First-principles data

Sc₂TaVO₈ [I4̄, tetragonal], biaxial ε_∥ = +3%, (001) plane by r2SCAN (remark: doubtful) -> hole conductivity effective mass (directional harmonic mean) 2.103 m₀, strain energy 22.00 meV/atom
TiPtSi [F4̄3m, cubic] by PBE -> heat of formation -0.92 eV per atom
PdPtSi₂ [Pmc2₁, orthorhombic], lattice parameters set to PdNiSi₂ values by RPBE -> calculated E_g 0.00 eV
VWSSe₃ [P3m1, trigonal], biaxial ε_∥ = +3%, (0001) plane by PBE -> net magnetic moment μ 0.15 μB/atom
Ag₃Ni [Pm3̄m, cubic] by PBE (remark: doubtful) -> average DOS within approximately ±0.2 eV of the Fermi level 0.523 states/eV per atom
HfSnO₄ [Pmma, orthorhombic], biaxial ε_∥ = -1.5%, (100) plane by PBEsol0 -> calculated smallest direct gap 5.649 eV
CdHgSeTe [P3m1, trigonal], -1.5% axial strain in the [0001] direction by PBE+D3(BJ) -> calculated E_g 0.00 eV
In₂SbAs [P3m1, trigonal] by PET-OMat-S (machine-learned potential) -> lowest optical phonon frequency at Γ (imaginary shown as negative) 33.34 cm⁻¹
TiPt₂NiSi₄ [Pm, monoclinic] by PBE -> cell volume per atom 14.9 Å3/atom
CuAuO2 [R-3m], on the lattice of CuInO2 by PBE -> average nearest-neighbor distance 1.934 angstrom, ⟨d⟩ from the Au site to its 6 NNs 2.221 angstrom
Ag₃In [Cmmm, orthorhombic] by WC (remark: doubtful) -> average DOS within approximately ±0.2 eV of the Fermi level 0.315 states/eV per atom, Fermi velocity averaged over the Fermi surface 10.40 10⁵ m/s
SrCdF₄ [P4/nmm, tetragonal] by PET-MAD-S 1.6 (machine-learned potential) -> cell volume per atom 14.5 Å3/atom